First-principles data

Compound  Space group  Theory  Energy of formation [eV per atom]  expt.
Pt24Mn7La  Pm-3m  r²SCAN  -0.52  -
rhombohedral Fe2S3O12  -  r2SCAN+rVV10  -1.54  formation enthalpy = -2580.3 kJ/mol (hexagonal, 298 K)